crystal & symmetry & case & functional & remark & result & experimental value \\
\hline
WTiC$_{2}$ (tungsten titanium carbide) & R$\bar{3}$m, No. 166 & (11$\bar{2}$0) facet, 9.1 Å film & DFT (PBEsol) & - & surface energy γ 3.3 J m-2 & - \\
InGa$_{4}$Sb$_{5}$ (indium gallium antimonide) & R3m, No. 160 & (11$\bar{2}$0) facet, 4.5 Å film & DFT (PBE) & - & ionization potential (IP) 4.8 eV & - \\
intermetallic Fe$_{2}$PtNi$_{3}$ & P4/mmm, No. 123 & (110) facet, 5.4 Å film & DFT (PBEsol) & - & surface energy γ 2.5 J m-2 & - \\
AlSb & Cmcm & (100) surface, 10.9 Å film & r2SCAN meta-GGA & - & work function 4.7 eV & AlSb (zincblende, F-43m): work function = 4.86 eV \\
GaP (gallium phosphide) & - & (110) facet, 5.8 Å film & r2SCAN meta-GGA & - & theoretical electronic band gap 0.7 eV & bulk GaP (zincblende, F-43m): band gap = 2.25 eV (300 K) \\
Na$_{3}$KTe$_{2}$O$_{6}$ & P$\bar{3}$, No. 147 & - & r2SCAN meta-GGA & - & V/N 16 A^3/atom & - \\
W$_{2}$Nb$_{2}$S$_{5}$TeSe$_{2}$ & Pm, No. 6 & - & MS2 & doubtful: the average over energy may be far from the value at the Fermi level itself, and can even change the other way & density of states N(E) averaged over approximately E$_{F}$ ± 0.4 eV 0.322 states/eV per atom & - \\
Al$_{5}$GaP$_{6}$ (aluminum gallium phosphide) & P31m, No. 157 & - & DFT (PBE) & - & V/N 21 A^3/atom & - \\
Ba$_{2}$ZrTiO$_{6}$ (barium zirconium titanium oxide) & Pmm2, No. 25 & - & r2SCAN meta-GGA & - & unit cell dimension a 4.115 Å; b-axis lattice constant 8.133 Å; c-axis length 4.181 Å & - \\
Sn2Si3Ge5 & Cm & In substituting for Sn (site 2 of 2), 1 in 6 & DFT (PBE) & doubtful & substitutional energy 0.3 eV & - \\
C54 TiGe2 & Fddd & (001) surface, 8.8 Å film & DFT-LDA & - & work function 4.2 eV & - \\
HfCoNiSi$_{2}$ (hafnium cobalt nickel silicide) & I$\bar{4}$m2, No. 119 & neutral Si-on-Ni antisite (SiNi), 25-atom cell, from the pure elements & r2SCAN meta-GGA & doubtful: it includes the strain energy of another functional's geometry & defect formation energy 1.7 eV & - \\
CuGaSSe & Cc & - & DFT (PBE) & - & V/N 21 A^3/atom & - \\
wurtzite AlAs & P63mc & (10-10) surface, 7.0 Å film & r2SCAN meta-GGA & - & ionization potential (IP) 5.7 eV & AlAs (F-43m): ionisation energy = 6 eV \\
ZnMgSi$_{2}$O$_{6}$ & R3, No. 146 & neutral F interstitial defect (F$_{i}$), 40-atom cell, from the pure elements & revPBE+D3(BJ) & doubtful: it includes the strain energy of another functional's geometry & defect formation energy 2.5 eV & - \\
CsAg$_{3}$S$_{2}$ (cesium silver sulfide) & C2/m, No. 12 & - & r2SCAN meta-GGA & doubtful: it includes the strain energy of another functional's geometry & formation energy -0.5 eV/atom & - \\
ZrSnTe$_{4}$ (zirconium tin telluride) & P$\bar{3}$m1, No. 164 & Al-on-Sn substitution (AlSn), 1 in 4 & r2SCAN meta-GGA & - & density of states N(E) averaged over approximately E$_{F}$ ± 0.4 eV 0.336 states/eV per atom & - \\
MoAsF & R3m, No. 160 & two-dimensional structure, 1 layer & DFT-LDA & doubtful & ionization potential (IP) 6.0 eV & - \\
Sb$_{4}$SeTe$_{5}$ & Cm, No. 8 & - & PET-OMat-S (machine-learned potential) & without LO-TO splitting & highest-frequency Γ mode without LO–TO splitting 167 1/cm & - \\
Mo$_{2}$NbS$_{3}$Se$_{3}$ & Cm, No. 8 & - & PBE+D3(BJ) & - & unit cell dimension a 12.16 Å; b-axis lattice constant 3.276 Å; c-axis length 9.818 Å; ρ$_{calc}$ 6.118 g/cm³; mean nearest-neighbour (NN) spacing 2.448 Å; lattice angle β of the conventional cell 120.9 deg & - \\
WMo$_{3}$Se$_{6}$Te$_{2}$ & - & two-dimensional structure & DFT (PBE) & doubtful: it includes the strain energy of another functional's geometry & mixing energy relative to isostructural W$_{2}$Se$_{3}$Te and Mo$_{2}$Se$_{3}$Te sheets -2.540 meV atom⁻¹ & - \\
Ga$_{4}$N$_{3}$Cl$_{3}$ & Cm, No. 8 & - & MACE-MPA-0+D3(BJ) (machine-learned potential) & - & lowest ω$_{opt}$(Γ) (< 0 if imaginary) 33.49 1/cm & - \\
ThGeSe & I4/mmm, No. 139 & - & DFT (PBEsol) & - & C33 154.1 GPa; C44 55.62 GPa; ν$_{VRH}$ 0.260 & - \\
wurtzite GeC & P6$_{3}$mc, No. 186 & - & DFT (PBEsol) & - & unit cell dimension a 3.228 Å; c-axis length 5.311 Å; ρ$_{calc}$ 5.864 g/cm³; mean nearest-neighbour (NN) spacing 1.979 Å; d$_{min}$ (non-H atoms only) 1.979 Å & - \\